Calculated properties

thallium (#225) by DFT (r2SCAN) -> DOS at the Fermi level 0.59 per eV per atom
Au<sub>6</sub>Bi<sub>5</sub> (#65) by DFT (r2SCAN) -> DOS at the Fermi level (SOC included) 0.44 per eV per atom
K2ThMo3O12 (C2/c) by DFT (r2SCAN) -> magnitude of e²qQ/h at the Th site 870 MHz, highest pure quadrupole resonance frequency of thorium 256 MHz
Tb<sub>3</sub>Cu<sub>4</sub>Ge<sub>4</sub> (#71) by DFT (r2SCAN) -> minimum Cu–Ge interatomic distance 2.47 Å, minimum Tb–Ge interatomic distance 2.93 Å